Calculated properties

According to PBE, TaWSe4 (C2/m) (remark: doubtful) has a DOS near E_F (about ±0.4 eV) of 0.448 states/eV per atom.

At the PBEsol level, FeCo2NiB2 (Cm) shows a DOS near E_F (about ±0.4 eV) of 1.020 states/eV per atom, a degree of spin polarisation around E_F of -42.05 % and a largest atomic spin magnetic moment of 1.811 μB.

At the PW91 level, tetragonal Cu4SbAs (P4mm, #99) shows a DOS near E_F (about ±0.4 eV) of 0.317 states/eV per atom.

At the PBEsol level, orthorhombic CaPd2Si2 (Fmmm, #69) shows a DOS near E_F (about ±0.4 eV) of 0.509 states/eV per atom.